According to PBE0-D3(BJ)//ωB97X-D3(BJ), the electron-attachment-induced fragmentation of vapor-phase RhHCl₂ into RhHCl⁻ and neutral Cl (remark: not checked against measurements; a ground state's spin is unsure) has a thermodynamic energy threshold E_thr at 0 K of 0.86 eV. At the r2SCAN+rVV10 level, the band of the symmetric Si-C stretch of CH3 bonded to Si (one mode per cell) at the reacting site after the step O-H* + SiMe3Cl → O-SiMe3* + HCl on OH-covered monoclinic HfO₂(1̄11) (2.3 terminal OH nm⁻², 2.3 bridging OH nm⁻²) (1.3 nm² surface cell) (remark: the product may have lower forms) shows a mean bond length ⟨r⟩ of the stretching bonds of 1.872 Å and a Cartesian interatomic force constant along the bond of 14.4 eV/Å². According to HSE06-D3(BJ)//r2SCAN+rVV10 with a CCSD(T) cluster correction, the reaction N-H* + SiH2Cl2 → N-SiHCl2* + H2 (first ligand exchange) on (0001)-oriented beta-Si₃N₄ with surface concentrations of 6.0 NH₂/nm2 and 6.0 NH/nm2 (cell area 1.50 nm²) (remark: not checked against measurements) has an adsorption energy E_ads of the reactant (negative = exothermic) of -0.62 eV. At the DFT (r2SCAN) level, Au on Ti's site in TiN (Fm-3m) (remark: not checked against measurements) shows a solution energy of Au relative to bulk Au and bulk Ti of 8.46 eV. According to harmonic transition-state theory on RPBE//rev-vdW-DF2, Ru(cyclo[C(CHCH₃)CHCHCHCH])* → Ru* + cyclo[C(CHCH₃)CHCHCHCH]* on Al-terminated RuAl(100) (remark: DFT didn't follow the whole path; the saddle is mainly another motion than the bond's breaking) has a log₁₀ of the forward rate constant k_f (s⁻¹) at 200 °C of 0.8, a log₁₀ of the forward rate constant k_f (s⁻¹) at 300 °C of 2.9, a log₁₀ of the forward rate constant k_f (s⁻¹) at 400 °C of 4.5 and a log10 k_b (s⁻¹ per site, unit coverages) at 300 °C of 7.1. According to ωB97M-V/SMD//B3LYP-D4, the reaction in which H₂O₂ keeps its own O–O bond while splitting the Y–O bond of Y(OH)₂(H₂O)–OSi(OH)₃ (a cluster model of yttrium silicate) in water (3 extra explicit H2O, [etchant] = 1 M, incoming ligand coordinates to the metal first) (remark: this method missed its lab check; the metal has fewer neighbors than in many solids, so may react far more easily than its film; the metal may hold too few waters; ωB97M-V's barriers on metals are below measured ones; forms with a further bridge, which can be much lower, were left out) has a Gibbs free energy of activation ΔG‡ at 25 °C for the greatest climb from the reactants or any previously reached minimum (whether or not on the path) of 52.5 kJ mol⁻¹ and a common logarithm of the transition-state theory (TST) rate per bond per second in 1 molar etchant at 25 °C of 3.6. According to r2SCAN-D4//ωB97X-D3(BJ), SbBr(g) + e⁻ → Sb(g) + Br⁻(g) (remark: not checked against measurements) has a thermodynamic energy threshold E_thr at 0 K of -0.57 eV. At the r2SCAN+rVV10 level, a shorted LaNiO₃(001)/BaTiO₃(001)/LaNiO₃(001) MFM stack (tetragonal P4mm ferroelectric, LaO electrode termination) (17 cation layers, TiO₂-terminated, cubic perovskite LaNiO₃ strained to match the film, abrupt interfaces, single domain) (remark: not checked against measurements; carriers spilled into the film in r2SCAN+rVV10, so barriers and fields reflect a pinned band edge, not the interface) shows an out-of-plane polarization of the mid-film structure, evaluated at zero field of 19.3 μC/cm2 and a D at the film center of 18.2 μC/cm2. According to LAK on r2SCAN geometries, an O atom (neighbours Ga at 1.86 Å (which has 3 O), Ga at 1.88 Å (4 O), In at 2.08 Å (5 O); 2.97 Å from the defect) at an O vacancy (charge +1; the missing O was bonded to 2 In and 1 Ga; nearest metals Ga at 1.8 Å, In at 2.3 Å, In at 2.4 Å, Ga at 3.2 Å and In at 3.4 Å) in low-density amorphous structure of InGaZnO₄ at 5.24 grams per cubic centimetre (remark: not checked against measurements; a learned potential made the glass; this form is never the stable one in HSE06) has an isotropic ¹⁷O hyperfine constant a_iso of -43.5 MHz, a smallest-magnitude principal component of the oxygen-17 hyperfine interaction of -35.3 MHz, an intermediate-magnitude principal value of the ¹⁷O hyperfine tensor of -35.4 MHz and a principal value of A(¹⁷O) with the largest magnitude of -59.7 MHz. According to RPA@r2SCAN on r2SCAN+rVV10 geometries, tetragonal (P42/nmc) ZrO2 (clamped to the polar phase's (001) plane at -1% biaxial strain, in its own lowest orientation) (remark: the same calculation in r2SCAN+rVV10 missed its lab check) has an energy above the polar Pca2_1 film of 25.8 meV per formula unit. According to ωB97M-V//r2SCAN+rVV10, NH₃ on an a-SiO₂ surface with an OH density of 4.1 nm⁻² (associative (non-dissociative) adsorption at 0.69 nm⁻²) (remark: the same calculation in r2SCAN+rVV10 missed its lab check; one small patch, and a learned potential made the glass; the surface is metastable, as it has a lower form) has an adsorption energy, defined as E(adsorbate/surface) − E(surface) − E(free adsorbate) of -0.81 eV. At the DFT (r2SCAN) level, nitrogen substituting for oxygen in amorphous indium gallium zinc oxide (In:Ga:Zn = 2:1:2) (host O site with Zn/Ga/In/In neighbours originally at 1.88/2.07/2.16/2.34 Å, E_F at CB minimum, w.r.t. ½N₂ and ½O₂) (remark: a learned potential made the glass; not checked against measurements, and a related check on crystals missed; one site in one model) shows a formation energy of the defect in the +1 charge state of 5.32 eV and a formation energy of the defect in the -1 charge state of 4.20 eV. At the r2SCAN+rVV10 level, polar o-ZrO₂ with 12.5% of the cations replaced by Yb and 3.12% of the O sites left vacant as compensation (fully relaxed Zr₂₈Yb₄O₆₂ supercell, one special quasi-random structure) (remark: not checked against measurements; uncertain, as one strain is very soft) shows a Hill average of the bulk modulus, K_H of 196 GPa and a modulus of rigidity (Hill average) of 65 GPa. At the CCSD(T) with measured sublimation enthalpies and rev-vdW-DF2's formation energy of the solid level, the reaction Pt(CH3)2(cod)(g) + SiH4(g) → PtSi(s) + 2 CH2CHCCH(g) + 4 H2(g) + 2 CH3(g) (cod: 1,5-cyclooctadiene) shows a reaction enthalpy at 298 K of 6.10 eV. At the HISS level, nitrogen vacancy near the interface of silicon (111) with Si₃N₄ (5.1 Å from interface 2 in a-Si₃N₄, coordinated by 3 Si) (remark: one site in one model; a metastable level in HSE06; not converged with the cell's size; the same calculation in HSE06 missed its lab check) shows a (0/-1) charge transition level above the Si VBM of 0.69 eV. At the HSE06 on r2SCAN geometries level, Sb on N's site at the inversion domain boundary of the type IDB* on (10-10) in InN (P63mc) (charge 0) (remark: not checked against measurements) shows an E_seg at the site nearest the fault plane, negative for binding of 0.176 eV and an E_seg at the most stable site near the fault, negative for binding of -0.026 eV.